Computed values

When arsenic incorporated on the zinc sublattice (As_{Zn}) in ZnO (net spin 0 μB at charge +3 and 1 μB at charge +2) is calculated with HISS (remark: one charge is never the lowest (negative U)), the mass-weighted displacement ΔQ between the charge states (+3/+2) is 2.77 amu^½ Å and the largest displacement of an atom between the charge states (+3/+2) is 0.21 Å.

We ran DD-r2SCAN on Bi on Ge's site next to P on Ge's site in diamond-cubic Ge [Fd-3m] (net spin 1 μB at charge +1 and 0 μB at charge 0) (remark: one charge is never the lowest (negative U); it has rearranged away from the named sites) and found that its mass-weighted displacement ΔQ between the charge states (+1/0) is 6.33 amu^½ Å and its largest displacement of an atom between the charge states (+1/0) is 0.76 Å.

When interstitial N in HfZrO4 [Pc] (net spin 1 μB at charge +2 and 0 μB at charge +1, in a metastable form at charge +1) is calculated with DD-r2SCAN, the mass-weighted displacement ΔQ between the charge states (+2/+1) is 2.68 amu^½ Å and the largest displacement of an atom between the charge states (+2/+1) is 0.26 Å.

When N_O defect near the interface between amorphous Al2O3 and the amorphous InGaZnO4 beneath it (6.6 Å into the amorphous InGaZnO4 from interface 2, at a site bonded to 2 Ga + 1 In + 1 Zn) is calculated with hybrid DFT (HSE06) (remark: one site in one model; one charge is only metastable; the glass itself may hold the carrier; includes a wider rearrangement of the stack; not converged with the cell's size; an unsure charge correction; this method missed its lab check; includes rebonding), the mass-weighted displacement ΔQ between the charge states (+4/+3) is 27.7 amu^½ Å.